[HISS] LiSrCuClF5 in P1 (remark: doubtful): hole eff. mass (directional harmonic avg.) = 5.221 m_0
[r²SCAN] Cs3NaAuI2Cl in Pm (remark: doubtful): hole eff. mass (directional harmonic avg.) = 2.485 m_0
[GGA-PBEsol] ScInO3 in Pna21: hole eff. mass (directional harmonic avg.) = 2.062 m_0, Voigt–Reuss–Hill shear modulus = 76.57 GPa, aggregate Young's modulus Y (VRH) = 201.3 GPa, highest Gamma-point phonon wavenumber of the calculated cell = 618.3 cm^-1, Poisson's ratio νH in the Hill approximation = 0.314, speed of sound (longitudinal, polycrystalline) = 6.935 km s⁻¹
[r2SCAN+D3(BJ)-ATM] aluminium orthovanadate in Cmcm: hole eff. mass (directional harmonic avg.) = 1.908 m_0, highest Gamma-point phonon wavenumber of the calculated cell = 991.9 cm^-1
[SOGGA] PbMg4TeS2Se2 in Cm (remark: doubtful): hole eff. mass (directional harmonic avg.) = 0.448 m_0
[r²SCAN] Mg4ZnCdO6 in C2/m (remark: doubtful): hole eff. mass (directional harmonic avg.) = 1.455 m_0
[DFT-LDA] Sr2YAgSe4 in P2/m: hole eff. mass (directional harmonic avg.) = 0.424 m_0
[HSE] CdHg2In3Sb3Se3 in Cm (remark: doubtful: the gap is so narrow that the bands may be inverted): hole eff. mass (directional harmonic avg.) = 0.077 m_0
[GGA-PBEsol] CsPbBr2Cl in Cmc21: hole eff. mass (directional harmonic avg.) = 0.568 m_0, Voigt–Reuss–Hill shear modulus = 6.97 GPa, aggregate Young's modulus Y (VRH) = 18.39 GPa, highest Gamma-point phonon wavenumber of the calculated cell = 158.7 cm^-1, energy relative to the composition-weighted average of CsPbBr3 and CsPbCl3 in their Cmcm forms = 5.561 meV/atom, Poisson's ratio νH in the Hill approximation = 0.320
[GGA-PBEsol] Y3Sc2InN6 in Cmmm: hole eff. mass (directional harmonic avg.) = 0.414 m_0
[GGA-PBEsol] K3Au2Br in P4/mmm (remark: doubtful: the gap is so narrow that the bands may be inverted): hole eff. mass (directional harmonic avg.) = 0.217 m_0
[rVV10] InSbSSe2 in P3m1: hole eff. mass (directional harmonic avg.) = 0.424 m_0, Voigt–Reuss–Hill shear modulus = 11.49 GPa, aggregate Young's modulus Y (VRH) = 31.29 GPa, elastic constant C11 = 71.99 GPa, elastic constant C12 = 40.49 GPa
[HSE] RbK2TlBr4 in P2/m (remark: doubtful): hole eff. mass (directional harmonic avg.) = 1.752 m_0
[r²SCAN] Ga4AlP3As2 in R3m: hole eff. mass (directional harmonic avg.) = 0.208 m_0
[vdW-DF3-opt1] Sr2PdO4 in Cmmm: hole eff. mass (directional harmonic avg.) = 1.563 m_0
[optB88-vdW] InSb3SSe5 in Cm (remark: doubtful): hole eff. mass (directional harmonic avg.) = 0.406 m_0
[AM05] Ba2Y2O5 in C2/m: hole eff. mass (directional harmonic avg.) = 1.342 m_0
[GGA-PBEsol] K2CaMgF6 in Fm-3m (remark: doubtful): hole eff. mass (directional harmonic avg.) = 3.196 m_0
[r²SCAN] Be5S4Te in I-4m2: hole eff. mass (directional harmonic avg.) = 0.442 m_0
[r²SCAN] KLi2SbSe4 in I-42m: hole eff. mass (directional harmonic avg.) = 1.538 m_0
[GGA-PBEsol] LiAgO2 in C2/c: hole eff. mass (directional harmonic avg.) = 1.787 m_0
[rMGGAC] CsPbIrH6 in P3m1: hole eff. mass (directional harmonic avg.) = 2.471 m_0
[r²SCAN] NaAuAl2Se4 in I-4: hole eff. mass (directional harmonic avg.) = 1.462 m_0, highest Gamma-point phonon wavenumber of the calculated cell = 362.9 cm^-1
[mTASK] CdZn3Te2S2 in Amm2: hole eff. mass (directional harmonic avg.) = 0.388 m_0